Calculations on an In atom (bonded to 5 O at 2.10 to 2.30 Å) in a-InGaZnO₄ (cooling rate 270 K/ps) (pristine, quenched model 5) with HSE06 on r2SCAN geometries (remark: such values missed their lab check, which had only other elements; a learned potential made the glass) yield a quadrupole coupling C_Q of ¹¹⁵In of 212 MHz.

With HSE06 on r2SCAN geometries, we obtain for an In atom (bonded to 6 O; 2.74 Å from the defect) at an O vacancy holding two H (charge +2; as one H on metal and a hydroxyl; the missing O was bonded to 3 In and 1 Zn; nearest metals Zn at 1.9 Å, In at 2.1 Å, In at 2.2 Å, In at 2.4 Å and In at 3.6 Å) in amorphous In-Ga-Zn oxide (In:Ga:Zn = 4:1:1) (remark: such values missed their lab check, which had only other elements; a learned potential made the glass) a quadrupole coupling C_Q of ¹¹⁵In of 140 MHz.

Calculations on an In atom (bonded to 5 O at 2.04 to 2.17 Å) in amorphous InGaZnO_x (In/Ga/Zn molar ratio 10/1/1) (pristine, quenched model 2) with r2SCAN with semicore states (remark: such values missed their lab check, which had only other elements; a learned potential made the glass) yield a quadrupole coupling C_Q of ¹¹⁵In of 186 MHz.

Calculations on an In atom (bonded to 5 O; to 6 O without the defect; 2.23 Å from the defect) at an O vacancy (charge +2; the missing O was bonded to 1 In, 1 Ga and 1 Zn; nearest metals In at 2.2 Å, Ga at 2.5 Å, Zn at 2.7 Å, Zn at 3.0 Å and Ga at 3.8 Å) in amorphous InGaZnO_x (In/Ga/Zn molar ratio 1/3/2) with HSE06 on r2SCAN geometries (remark: such values missed their lab check, which had only other elements; a learned potential made the glass; includes a lasting rearrangement of the glass) yield a quadrupole coupling C_Q of ¹¹⁵In of -397 MHz.

With HSE06 on r2SCAN geometries, we obtain for an In atom (bonded to 5 O; 3.68 Å from the defect) at interstitial H (charge +1; as a hydroxyl; nearest metals In at 2.5 Å, In at 2.6 Å, In at 2.7 Å, In at 2.8 Å and In at 3.0 Å) in In₂O₃ in the amorphous state (remark: such values missed their lab check, which had only other elements; a learned potential made the glass) a quadrupole coupling C_Q of ¹¹⁵In of 177 MHz.

Calculations on an In atom (bonded to 5 O and 1 H; to 6 O without the defect; 1.80 Å from the defect) at an O vacancy holding two H (charge 0; as two H on metals; the missing O was bonded to 2 In, 1 Ga and 1 Zn; nearest metals In at 1.8 Å, Ga at 2.1 Å, Zn at 2.4 Å, In at 2.4 Å and In at 3.4 Å) in amorphous InGaZnO_x (In/Ga/Zn molar ratio 2/3/1) with HSE06 on r2SCAN geometries (remark: such values missed their lab check, which had only other elements; a learned potential made the glass) yield a quadrupole coupling C_Q of ¹¹⁵In of 205 MHz.

With LAK on r2SCAN geometries, we obtain for an In atom (bonded to 5 O at 2.06 to 2.21 Å) in a-In-Ga-O (cation ratio In:Ga = 3:1) (pristine, quenched model 2) (remark: such values missed their lab check, which had only other elements; a learned potential made the glass) a quadrupole coupling C_Q of ¹¹⁵In of 349 MHz.

With LAK on r2SCAN geometries, we obtain for an In atom (bonded to 6 O; 2.69 Å from the defect) at interstitial H (charge -1; as a hydroxyl; nearest metals Zn at 2.0 Å, In at 2.4 Å, In at 2.7 Å, In at 2.7 Å and In at 3.0 Å) in a-In-Zn-O (cation ratio In:Zn = 1:1) (remark: such values missed their lab check, which had only other elements; a learned potential made the glass; metals trap two of the electrons, and in HSE06 such forms are almost never as stable as charge +1) a quadrupole coupling C_Q of ¹¹⁵In of -189 MHz.

With LAK on r2SCAN geometries, we obtain for an In atom (bonded to 4 O; 3.15 Å from the defect) at interstitial H (charge +1; as a hydroxyl; nearest metals Ga at 2.4 Å, Ga at 2.5 Å, In at 2.5 Å, In at 2.6 Å and Ga at 3.1 Å) in amorphous In-Ga oxide (In:Ga = 1:1) (remark: such values missed their lab check, which had only other elements; a learned potential made the glass) a quadrupole coupling C_Q of ¹¹⁵In of 245 MHz.

With DFT-r2SCAN, we obtain for an In atom (bonded to 5 O; 3.46 Å from the defect) at an O vacancy holding two H (charge 0; as two H on metals; the missing O was bonded to 3 In; nearest metals In at 2.0 Å, In at 2.2 Å, In at 2.5 Å, Zn at 2.6 Å and In at 3.6 Å) in amorphous InGaZnO_x (In/Ga/Zn molar ratio 3/1/1) (remark: such values missed their lab check, which had only other elements; a learned potential made the glass) a quadrupole coupling C_Q of ¹¹⁵In of -309 MHz and a field-gradient asymmetry η of 0.78.

With LAK on r2SCAN geometries, we obtain for an In atom (bonded to 6 O; 3.05 Å from the defect) at an O vacancy holding one H (charge -1; as H on metal; the missing O was bonded to 2 In and 2 Ga; nearest metals In at 2.0 Å, In at 2.3 Å, Ga at 2.3 Å, Ga at 2.3 Å and In at 2.9 Å) in amorphous InGaZnO_x (In/Ga/Zn molar ratio 3/2/1) (remark: such values missed their lab check, which had only other elements; a learned potential made the glass; it may ionize in a larger cell; metals trap two of the electrons, and in HSE06 such forms are almost never as stable as charge +1) a quadrupole coupling C_Q of ¹¹⁵In of -306 MHz.

Calculations on an In atom (bonded to 6 O at 2.07 to 2.48 Å) in amorphous In-Ga-Zn oxide (In:Ga:Zn = 2:2:1) (defect-free, quenched sample 3) with DFT-r2SCAN (remark: such values missed their lab check, which had only other elements; a learned potential made the glass) yield a quadrupole coupling C_Q of ¹¹⁵In of -277 MHz and a field-gradient asymmetry η of 0.73.

With HSE06 on r2SCAN geometries, we obtain for an In atom (bonded to 5 O; 3.08 Å from the defect) at interstitial H (charge -1; as a hydroxyl; nearest metals In at 2.6 Å, In at 2.7 Å, In at 2.7 Å, Zn at 2.8 Å and Ga at 2.9 Å) in amorphous InGaZnO_x (In/Ga/Zn molar ratio 5/1/6) (remark: such values missed their lab check, which had only other elements; a learned potential made the glass; metals trap two of the electrons, and in HSE06 such forms are almost never as stable as charge +1; includes a lasting rearrangement of the glass) a quadrupole coupling C_Q of ¹¹⁵In of 302 MHz.

Calculations on an In atom (bonded to 5 O and 1 H; to 6 O without the defect; 2.27 Å from the defect) at an O vacancy holding one H (charge -1; as H on metal; the missing O was bonded to 3 In and 1 Zn; nearest metals In at 2.2 Å, In at 2.2 Å, Zn at 2.3 Å, In at 2.3 Å and Ga at 3.2 Å) in amorphous In-Ga-Zn oxide (In:Ga:Zn = 4:2:3) with HSE06 on r2SCAN geometries (remark: such values missed their lab check, which had only other elements; a learned potential made the glass; it may ionize in a larger cell; metals trap two of the electrons, and in HSE06 such forms are almost never as stable as charge +1; the sign means little, as η is near 1) yield a quadrupole coupling C_Q of ¹¹⁵In of -156 MHz.

With DFT-r2SCAN, we obtain for an In atom (bonded to 5 O at 2.01 to 2.59 Å) in amorphous InGaZnO_x (In/Ga/Zn molar ratio 3/1/2) (pristine, quenched model 2) (remark: such values missed their lab check, which had only other elements; a learned potential made the glass) a quadrupole coupling C_Q of ¹¹⁵In of -321 MHz and a field-gradient asymmetry η of 0.64.

With DFT-r2SCAN, we obtain for an In atom (bonded to 5 O; 2.72 Å from the defect) at interstitial H (charge -1; as a hydroxyl; nearest metals Ga at 2.4 Å, Zn at 2.6 Å, In at 2.7 Å, In at 2.7 Å and Zn at 3.0 Å) in amorphous In-Ga-Zn oxide (In:Ga:Zn = 1:3:6) (remark: such values missed their lab check, which had only other elements; a learned potential made the glass; metals trap two of the electrons, and in HSE06 such forms are almost never as stable as charge +1) a quadrupole coupling C_Q of ¹¹⁵In of 241 MHz and a field-gradient asymmetry η of 0.71.

Calculations on an In atom (bonded to 5 O and 1 H; to 5 O without the defect; 2.05 Å from the defect) at interstitial H (charge -1; as H on metal; nearest metals In at 1.8 Å, In at 2.0 Å, Zn at 3.0 Å, Zn at 3.0 Å and Zn at 3.2 Å) in amorphous InGaZnO_x (In/Ga/Zn molar ratio 1/1/4) with LAK on r2SCAN geometries (remark: such values missed their lab check, which had only other elements; a learned potential made the glass; usually not the lowest form at this charge; includes a lasting rearrangement of the glass) yield a quadrupole coupling C_Q of ¹¹⁵In of -244 MHz.

With HSE06 on r2SCAN geometries, we obtain for an In atom (bonded to 5 O; 3.24 Å from the defect) at interstitial H (charge -1; as H on metal; nearest metals Ga at 1.6 Å, Zn at 2.1 Å, Zn at 3.0 Å, In at 3.2 Å and Zn at 3.3 Å) in amorphous InGaZnO_x (In/Ga/Zn molar ratio 1/1/2) (remark: such values missed their lab check, which had only other elements; a learned potential made the glass; usually not the lowest form at this charge; includes a lasting rearrangement of the glass) a quadrupole coupling C_Q of ¹¹⁵In of -224 MHz.

With HSE06 on r2SCAN geometries, we obtain for an In atom (bonded to 5 O; to 6 O without the defect; 2.57 Å from the defect) at interstitial H (charge -1; as a hydroxyl; nearest metals Zn at 2.2 Å, In at 2.4 Å, Zn at 2.5 Å, In at 2.6 Å and Zn at 2.6 Å) in a-In-Zn-O (cation ratio In:Zn = 1:3) (remark: such values missed their lab check, which had only other elements; a learned potential made the glass; it may ionize in a larger cell; metals trap two of the electrons, and in HSE06 such forms are almost never as stable as charge +1; includes a lasting rearrangement of the glass) a quadrupole coupling C_Q of ¹¹⁵In of -178 MHz.

Calculations on an In atom (bonded to 6 O; 2.69 Å from the defect) at interstitial H (charge -1; as a hydroxyl; nearest metals In at 2.5 Å, In at 2.7 Å, Zn at 2.8 Å, Zn at 2.8 Å and In at 2.9 Å) in amorphous InGaZnO_x (In/Ga/Zn molar ratio 2/1/1) with LAK on r2SCAN geometries (remark: such values missed their lab check, which had only other elements; a learned potential made the glass; the structure isn't a minimum in HSE06; metals trap two of the electrons, and in HSE06 such forms are almost never as stable as charge +1; includes a lasting rearrangement of the glass) yield a quadrupole coupling C_Q of ¹¹⁵In of 153 MHz.

With HSE06 on r2SCAN geometries, we obtain for an In atom (with a share of the trapped electrons; neighbours O at 2.09, 2.15, 2.26 and 2.35 Å; nearest metal In at 2.81 Å; 2.55 Å from the defect) at interstitial H (charge -1; as a hydroxyl; nearest metals Zn at 2.3 Å, Zn at 2.4 Å, In at 2.5 Å, In at 2.7 Å and In at 3.3 Å) in amorphous InGaZnO_x (In/Ga/Zn molar ratio 2/1/2) (remark: such values missed their lab check, which had only other elements; a learned potential made the glass; metals trap two of the electrons, and in HSE06 such forms are almost never as stable as charge +1; includes a lasting rearrangement of the glass; the sign means little, as η is near 1) a quadrupole coupling C_Q of ¹¹⁵In of 229 MHz and a field-gradient asymmetry η of 0.88.